Compound & Symmetry & System & Functional & Result \\
\hline
BaAg2GeS4 & I-42m & (001) surface & r²SCAN & ionization energy 5.3 eV \\
triclinic Ge$_{8}$Se$_{7}$S & P$\bar{1}$ & - & HSE & theoretical band gap 1.4 eV \\
zircon-type lanthanum vanadate & - & - & AMSET without the carriers' screening of phonons (r2SCAN's bands fitted to HSE06's, with spin-orbit coupling) & share of polar phonons in the pure crystal's scattering of electrons at 900 K 100 %; ratio of the best axis's peak power factor with electrons at 900 K by AMSET to the worst axis's at that doping 1.2; peak power factor with electrons at 900 K by AMSET along the best axis 2.2 μW/(cm K²); conductivity with 10¹⁹ electrons per cm³ at 900 K by AMSET 2 S/cm; mobility with 10¹⁹ electrons per cm³ at 900 K by AMSET 2 cm²/(V s) \\
hexagonal AlYCO & P6$_{3}$mc & - & r2SCAN+rVV10 & volume 13 Å³ per atom \\
(10$\bar{1}$2)-oriented trigonal Zr$_{2}$ScN$_{3}$ surface & P$\bar{3}$m1 & - & r²SCAN & work function 2.0 eV \\
monoclinic Mn$_{9}$Cu$_{6}$O$_{20}$ & Cm & - & r2SCAN, with a core hole & mean O 1s binding energy with a core hole 529.67 eV; range of the O 1s binding energies over the sites 0.65 eV \\
(105)-oriented tetragonal Zn$_{2}$SiTe$_{4}$ surface & I$\bar{4}$ & - & r2SCAN+rVV10 & surface energy 0.6 J/m² \\
tetragonal CaSr$_{4}$O$_{5}$ & I4/m & - & r²SCAN & bulk modulus 97 GPa \\
zircon-type lutetium orthovanadate & I4$_{1}$/amd & gap: HSE06, wavelength: 589, thickness: 500 & r2SCAN with independent particles and HSE06's gap, at 589 nm & refractive index at 589 nm, if that lies below the direct gap 2.12; birefringence at 589 nm, if that lies below the direct gap 0.173 \\
monoclinic IrBa$_{6}$O$_{2}$ & C2/c & - & r²SCAN & magnetic moment 0.1 μB per atom \\
Ge2Se3 & R-3m & - & rev-vdW-DF2 & magnetic moment 0.0 μB per atom \\
rock-salt calcium polonide & - & temperature: 300, bands: hse06, carriers: holes, doping: 19 & perturbation theory (r2SCAN) & electronic permittivity, as AMSET was given it 6.8 \\